## ZrMoS3Te [P3m1]
GGA-PBE results
remark: doubtful: it includes the strain energy of another functional's geometry
E_f: -0.92 eV per atom